Task: estimate the GFN1-xTB (tight binding) result for ordered Si0.5Ge0.5 (P3m1, no. 156) (+3% biaxial strain in the (0001) plane).
Answer: frequency of the lowest Γ-point optical mode (negative values denote imaginary frequencies) 49.50 cm-1

Task: estimate the r2SCAN+D3(BJ)-ATM result for NaLuP2O6 (R3).
Answer: frequency of the lowest Γ-point optical mode (negative values denote imaginary frequencies) 106.2 cm-1, mean electronic dielectric constant ε_∞ 3.590 and isotropically averaged refractive index n(λ → ∞) 1.895

Task: estimate the r2SCAN result for ordered BeSe0.25Te0.75 (P-4m2, no. 115) (at 4 GPa).
Answer: frequency of the lowest Γ-point optical mode (negative values denote imaginary frequencies) 80.94 cm-1, κ_l,avg (300 K) 54.22 W/m-K, lattice thermal conductivity perpendicular to the c axis at 300 K 59.30 W/m-K, c-axis κ_lat at 300 K 44.04 W/m-K and average κ_L at 300 K (isotopically pure) 82.98 W/m-K

Task: estimate the MACE-MPA-0 (machine-learned potential) result for ordered Mg0.2Cd0.8S0.4Te0.6 (R3m, no. 160).
Answer: frequency of the lowest Γ-point optical mode (negative values denote imaginary frequencies) 21.18 cm-1

Q: What does r2SCAN give for L21 MnCo2Ge (+1.6% uniaxial strain along [111], other dimensions held)?
A: The frequency of the lowest Γ-point optical mode (negative values denote imaginary frequencies) is 205.6 cm-1.

Q: What does r2SCAN give for indium oxide (In2O3) (P63/mmc, no. 194) (at 6 GPa)?
A: The frequency of the lowest Γ-point optical mode (negative values denote imaginary frequencies) is 69.40 cm-1.

Task: estimate the PBEsol result for strontium indium niobium oxide (Sr2InNbO6) (Fm-3m, no. 225).
Answer: frequency of the lowest Γ-point optical mode (negative values denote imaginary frequencies) -175.5 cm-1, mean electronic dielectric constant ε_∞ 4.660, isotropically averaged refractive index n(λ → ∞) 2.159 and Δn (n_e − n_o) 0.000

Task: estimate the PBEsol result for Sn2CP4 (Aea2, no. 41).
Answer: frequency of the lowest Γ-point optical mode (negative values denote imaginary frequencies) 37.56 cm-1

Task: estimate the vdW-DF2 result for ordered Sn0.125Ge0.125Si0.75 (Pm, no. 6).
Answer: frequency of the lowest Γ-point optical mode (negative values denote imaginary frequencies) 59.43 cm-1

Q: What does LDA give for black P (Cmce, no. 64)?
A: The frequency of the lowest Γ-point optical mode (negative values denote imaginary frequencies) is 107.0 cm-1.

Task: estimate the PBEsol result for ordered In0.875Al0.125Sb (R3m, no. 160).
Answer: frequency of the lowest Γ-point optical mode (negative values denote imaginary frequencies) 18.15 cm-1, κ_l,avg (300 K) 8.692 W/m-K, lattice thermal conductivity perpendicular to the c axis at 300 K 9.212 W/m-K, c-axis κ_lat at 300 K 7.654 W/m-K and average κ_L at 300 K (isotopically pure) 8.733 W/m-K

Q: What does LDA give for calcium silver sulfide (CaAg2S2) (P-3m1, no. 164)?
A: The frequency of the lowest Γ-point optical mode (negative values denote imaginary frequencies) is 80.85 cm-1.

Task: estimate the PET-OMAD-S (machine-learned potential) result for titanium nitride (Ti3N4) (R-3m, no. 166).
Answer: frequency of the lowest Γ-point optical mode (negative values denote imaginary frequencies) 41.98 cm-1

Q: What does PBEsol give for copper zirconium nitride (CuZr2N) (R3m, no. 160)?
A: The frequency of the lowest Γ-point optical mode (negative values denote imaginary frequencies) is 123.2 cm-1.

Q: What does PBEsol give for D022 VPt3 (I4/mmm) (+3% biaxial strain in the (100) plane, other dimensions held)?
A: The frequency of the lowest Γ-point optical mode (negative values denote imaginary frequencies) is 91.25 cm-1.

Task: estimate the SevenNet-l3i5 (machine-learned potential) result for PbZnS2 (Pmn21).
Answer: frequency of the lowest Γ-point optical mode (negative values denote imaginary frequencies) 28.89 cm-1

Task: estimate the MACE-MPA-0 (machine-learned potential) result for the Rh-Ni compound Rh5Ni (P4/mmm, no. 123) (-1% uniaxial strain along [001]).
Answer: frequency of the lowest Γ-point optical mode (negative values denote imaginary frequencies) 96.49 cm-1

Q: What does LDA give for ordered Ga0.75Al0.25Sb (Amm2, no. 38)?
A: The frequency of the lowest Γ-point optical mode (negative values denote imaginary frequencies) is 40.62 cm-1.

Task: estimate the PET-MAD-S 1.6+D3(BJ) (machine-learned potential) result for alpha-As2Te3 (-2% biaxial strain in the (001) plane).
Answer: frequency of the lowest Γ-point optical mode (negative values denote imaginary frequencies) 38.27 cm-1

Task: estimate the HSE06 result for Cs2HfCl4Br2 (C2/m).
Answer: frequency of the lowest Γ-point optical mode (negative values denote imaginary frequencies) 29.48 cm-1

Q: What does r2SCAN give for the Sr-Ru-Ga compound Sr2RuGa (R3m, no. 160) (at 1.5 GPa)?
A: The frequency of the lowest Γ-point optical mode (negative values denote imaginary frequencies) is 74.81 cm-1.

Task: estimate the r2SCAN result for the Nb-Pt compound NbPt2 (Immm, no. 71) (+2% uniaxial strain along [010]).
Answer: frequency of the lowest Γ-point optical mode (negative values denote imaginary frequencies) 99.95 cm-1

Task: estimate the r2SCAN+rVV10 result for GeSb4STe6 (P-3m1, no. 164).
Answer: frequency of the lowest Γ-point optical mode (negative values denote imaginary frequencies) 14.05 cm-1

Q: What does r2SCAN give for the Ir-Cu-Pt-Al compound Ir2CuPtAl4 (C222, no. 21)?
A: The frequency of the lowest Γ-point optical mode (negative values denote imaginary frequencies) is 84.33 cm-1.